First-principles data

Formula	Case	Method	Remark	Initial-state O 1s binding-energy shift (relative to its element's mean in the defect-free film) [eV]	Initial-state O 1s binding-energy shift (relative to the same atom without the defect) [eV]
InGaZnO4 with an amorphous structure	O atom (bonded to 1 Ga and 2 Zn; to 1 In, 1 Ga and 1 Zn without the defect; 2.18 Å from the defect) at an O vacancy (charge +2; the missing O was bonded to 1 In, 1 Ga and 1 Zn; nearest metals Zn at 2.3 Å, In at 2.6 Å, Ga at 2.7 Å, Zn at 3.2 Å and In at 3.4 Å)	DFT-r2SCAN	not checked against measurements; a learned potential made the glass; without the cell's charged background, about 0.2 eV higher per unit of positive charge; with the core hole its sign may differ	-0.32	0.10